Calculated properties

Compound & System & Method & Remark & Result \\
\hline
clean (001)-oriented C54 TiSi$_{2}$ surface & C atom (bonded to H, 2 C and Ru; one of 3 alike) of intact adsorbed RuCp2, coverage = 0.64/nm2 & r²SCAN on r²SCAN+rVV10 geometries & the thin slab distorts; the surface is metastable, as it has a lower form; partly dissociated, with a bond stretched by over 18%; a bond of the surface opens & ground-state QTAIM charge of C -0.16 e; Bader charge on core-ionised C, counting the hole's positive charge -1.26 e; number of electrons gained by the adsorbate on core-hole formation from Bader analysis, which overestimates the charge transfer 0.68; initial-state ΔBE(C 1s) range across like atoms (max − min) 0.34 eV \\
SiH3CH3 adsorbed on Co/Si-terminated CoSi(100) precovered with 4.3 PF3 per nm² & 1.17 nm² cell & RPBE//rev-vdW-DF2 & the same calculation in rev-vdW-DF2 missed its lab check on clean surfaces & E$_{ad}$ (negative = bound) -0.03 eV \\
cyclo[C(CH)CHCHCHCH](ads) → CHCHCHCHCCH(ads) on Ir(100) & - & optB88-vdW//rev-vdW-DF2 & the same calculation in rev-vdW-DF2 missed its lab check & E$_{TS}$ − E$_{IS}$, with the adsorbed reactant as initial state 0.82 eV \\
hydroxylated bixbyite In2O3(111), with 3.4 bridging OH per nm² & reaction O-InMe2* + OH → O-InMe(OH)* + Me (ligand's substitution by a radical; following O-H* + InMe3 → O-InMe2* + CH4; the grafted In is bonded to one O and one OH of the surface), 1.78 nm² cell & RPBE//r²SCAN+rVV10 & not checked against measurements; a barrierless path may exist; a lower path may exist; other bonds change too & overall barrier height, largest energy difference between any state and a later, higher one, counting desorption 0.08 eV \\
hydroxylated m-HfO$_{2}$($\bar{1}$11) surface (OH coverage: 2.3 nm⁻² terminal, 2.3 nm⁻² bridging) & band of the antisymmetric Hf-O stretch of O bonded to three Hf and Mo (mixed with the antisymmetric Mo-F stretch of F bonded to Hf and Mo; the lower in wavenumber of 2 such; one mode per cell) at the reacting site after the step O-H* + MoF6 → O-MoF5* + HF, 1.3 nm² per periodic cell & r²SCAN+rVV10 & other bonds also changed, which the equation doesn't show; the product may have lower forms & average length of the stretching bonds 2.487 Å; Cartesian interatomic force constant along the bond 0.1 eV/Å² \\
deposition of solid W from gaseous W(CH$_{3}$)$_{6}$ and CH$_{3}$OH by W(CH$_{3}$)$_{6}$ + 3 CH$_{3}$OH → W + 3 HCHO + 6 CH$_{4}$, with all other species gaseous & - & RPBE//rev-vdW-DF2 & this method missed its lab check, putting depositions too far uphill & electronic energy of reaction -4.56 eV; free energy change of the reaction at 200 °C, 1 bar of each gas -7.98 eV; free energy change of the reaction at 300 °C, 1 bar of each gas -8.60 eV; free energy change of the reaction at 400 °C, 1 bar of each gas -9.22 eV \\
amorphous In-Ga-Zn oxide (In:Ga:Zn = 1:3:2) & O atom (bonded to 2 Ga and 1 Zn; 2.78 Å from the defect) at an O vacancy with one H 3.6 Å away (charge -1; as H on metal; the missing O was bonded to 1 Ga and 3 Zn; the metals nearest to the vacant site are Zn at 1.2 Å, Ga at 1.6 Å, Zn at 2.4 Å, Ga at 3.0 Å and Ga at 3.5 Å) & DFT (r2SCAN) & not checked against measurements; a learned potential made the glass; metals trap two of the electrons, and in HSE06 such forms are almost never as stable as charge +1; without the cell's charged background, about 0.2 eV higher per unit of positive charge; with the core hole its sign may differ & initial-state oxygen 1s core-electron binding energy minus its mean value in the film without defects -0.50 eV; O 1s BE shift (initial state only, same atom, defective minus pristine) -0.54 eV \\
thermal ALD of Mo on Mo(111) from MoOCl4, then B2H6 & doses: 10 Pa for 2 s then 100 Pa for 10 s, with 5 s purges & a mean-field microkinetic model on r²SCAN+rVV10//rev-vdW-DF2 (worse than guessing on published processes) & this model missed its lab check; saturation is unsure, as dense layers rebuild the surface; etching; that may be false, as this functional puts deposition too far uphill & net Mo gain per ALD cycle at a substrate temperature of 400 °C -5.0 atoms/nm² \\
α-cristobalite SiO$_{2}$(101) surface with 4.9 single silanols/nm² & etch step (*NH)SiF(CH3)2 + HF(g) → *NH2 + SiF2(CH3)2(g) (HF breaking the last Si-N back bond), A$_{cell}$ = 1.63 nm² & HSE06-D3(BJ)//r²SCAN+rVV10 & - & calculated thin-slab energy gap before the reaction step, taking surface states into account 6.88 eV; E$_{HOMO}$ − E$_{vac}$ of the slab before reaction -7.90 eV; position of the slab's lowest empty level prior to reaction, with the vacuum level set to zero -1.02 eV; calculated electronic band gap of the thin slab model at the end of the step, including surface states, with any evolved gas removed 6.97 eV; E$_{HOMO}$ − E$_{vac}$ of the slab (after the step, any gaseous product desorbed) -8.25 eV; E$_{LUMO}$ of the reacted slab (E$_{vac}$ = 0, any gas product removed) -1.28 eV \\
amorphous In-Ga-Zn oxide (In:Ga:Zn = 2:1:2) & O atom (neighbours Ga at 1.83 Å (which has 4 O), Zn at 1.97 Å (3 O), In at 2.13 Å (4 O); 2.75 Å from the defect) at an O vacancy (charge 0; the missing O was bonded to 2 In and 1 Zn; nearest metals In at 1.7 Å, In at 1.9 Å, Zn at 2.0 Å, Zn at 2.9 Å and Ga at 3.6 Å) & DFT (r2SCAN) & not checked against measurements; a learned potential made the glass; with the core hole its sign may differ & initial-state oxygen 1s core-electron binding energy minus its mean value in the film without defects -0.17 eV; O 1s BE shift (initial state only, same atom, defective minus pristine) 0.22 eV \\
reaction Ru(tmm)(CO)3* → Ru(CO)3* + tmm* on Al-terminated RuAl(100) precovered with 3.1 CH3CH(CH2)CH3 per nm² & 1.61 nm² cell, tmm: trimethylenemethane & rev-vdW-DF2 & this method missed its lab check on clean surfaces' barriers; only an estimate, as no saddle converged & E$_{TS}$ − E$_{IS}$, with the adsorbed reactant as initial state 2.87 eV; E$_{TS}$ relative to the gas-phase reactant 1.88 eV \\
H transfer to the surface, AlH$_{3}$(N(CH$_{3}$)$_{3}$)* → AlH$_{2}$(N(CH$_{3}$)$_{3}$)* + H*, on Al-terminated NiAl(100) & - & RPBE//rev-vdW-DF2 & this method puts whole depositions too far uphill & reaction energy with each species adsorbed separately 0.02 eV \\
amorphous 5:1:3 indium-gallium-zinc oxide & O atom (of a hydroxyl; neighbours In at 2.19 Å (which has 6 O), In at 2.32 Å (5 O), In at 2.41 Å (6 O); H at 0.985 Å; 0.98 Å from the defect) at two interstitial H from a split H2 (charge 0; as one H on metal and a hydroxyl; the metals nearest to either H are Zn at 1.7 Å, Zn at 2.0 Å, In at 2.5 Å, In at 2.6 Å and In at 2.6 Å) & HSE06 on r²SCAN geometries & such values missed their lab check; a learned potential made the glass & nuclear quadrupole coupling constant C_Q of ¹⁷O -4.81 MHz; asymmetry η$_{Q}$ of the quadrupole coupling tensor 0.41 \\
α-alumina & complex formed by magnesium on the aluminum site and carbon on the aluminum site, charge -1, spin 1/2, about C1 symmetry, nucleus: Al with 6 O at 1.83 to 2.08 Å, 3.14 Å from the atom with the most spin & hybrid DFT (HSE06) & the isotropic part lacks core polarization & smallest-magnitude principal value of the ²⁷Al hyperfine tensor 12.9 MHz; aluminum-27 A-tensor principal value ranked second by magnitude 13.1 MHz; ²⁷Al principal hyperfine constant A$_{ii}$ (largest in magnitude) 17.3 MHz \\
gas-phase silylation Ir(acac)(CO)2 + Si2Cl6 → Ir(SiCl3)(CO)2 + SiCl3OC(CH3)(CHC(CH3)(O)) & acac: acetylacetonate & ωB97M-V//ωB97X-D3(BJ) & not checked against measurements; part of the path wasn't followed, so the barrier may be higher & enthalpic barrier at 298 K from infinitely separated reactants along the singlet reaction path 107.3 kJ mol⁻¹ \\
Si on Hf's site near the interface of Hf0.5Zr0.5O2/SiO2 on Si(001) & 0.8 Å into the amorphous SiO2 from interface 2, the first interface of SiO2 with Hf0.5Zr0.5O2, at a site bonded to 5 O & DFT (r2SCAN) & one site in one model; a metastable level in HSE06; the same calculation in HSE06 missed its lab check & -1/-2 trap level above the silicon valence band edge 0.70 eV \\